## amorphous HfO2 with 6.7 F per nm², surface Hf atom (bonded to 4 O and 2 F, and to O of the adsorbate; 3.3 Å below the adsorbate-free surface's top heavy atom) beside intact adsorbed hexafluoroacetylacetone (enol), coverage 0.84 per nm²
r²SCAN ΔSCF on r²SCAN+rVV10 geometries results
remark: its lab check passed, but had no case like this; one small patch, and a learned potential made the glass; the surface is metastable, as it has a lower form; its calibration, in a metal, may not carry over; a bond of the surface opens; less sure for a transition metal in a compound
Hf 4f7/2 core-level binding energy (CLBE, from the surface's pre-adsorption vacuum level, aligned to one measured peak): 22.80 eV